Fe1 Hg2 O6 W1 in No. 2
functional: a learned potential
energy of the lowest competing structure from a structure search relative to this crystal (both relaxed with an MLIP only): -65 meV atom⁻¹

Al2 Ba1 O6 Ti1 in No. 1
functional: a learned potential
energy of the lowest competing structure from a structure search relative to this crystal (both relaxed with an MLIP only): -68 meV atom⁻¹

Be1 H7 Nb1 in No. 139
functional: a learned potential
energy of the lowest competing structure from a structure search relative to this crystal (both relaxed with an MLIP only): -82 meV atom⁻¹

Cs3 F5 Li2 in No. 38
functional: a learned potential
energy of the lowest competing structure from a structure search relative to this crystal (both relaxed with an MLIP only): -142 meV atom⁻¹